1. 180-degree domain wall lying in (010) in ferroelectric Pca21 HfO2, with the tetragonal pattern kept and the polar layers shifted by half a cell, at +2% biaxial strain across the polar axis: GGA-PBEsol (remark: not checked against measurements) wall energy 276.2 mJ/m², barrier for the whole wall to move one step (with oxygen staying in its cation tetrahedron) 30.7 mJ/m², change in polarization across the wall (with oxygen staying in its cation tetrahedron) 94.2 μC/cm²
2. the 180° domain wall on (110) in polar orthorhombic (Pca21) Hf0.5Zr0.5O2, with the tetragonal pattern kept and the polar layers in register, cations ordered in planes that alternate along b: LDA on r2SCAN+rVV10 geometries (remark: not checked against measurements) wall energy 335.2 mJ/m², barrier for the whole wall to move one step (with oxygen staying in its cation tetrahedron) 70.4 mJ/m²
3. 180-degree domain wall lying in (100) in ferroelectric Pca21 ZrO2, with the tetragonal pattern kept and the polar layers shifted by half a cell, at +1% biaxial strain across the polar axis: LDA on r2SCAN+rVV10 geometries (remark: not checked against measurements) wall energy 405.3 mJ/m², barrier for the whole wall to move one step (with oxygen staying in its cation tetrahedron) 23.1 mJ/m²